formula	symmetry	case	method	result
F6 Mn1 Na1 V1	No. 102	(001)-plane biaxial strain: +0.5%	PBEsol	average volume per atom 12.9 Å³ per atom
rutile NiF2	-	(001)-plane biaxial strain: +1.6%	PBE+U	magnetic moment 0.00 μB per atom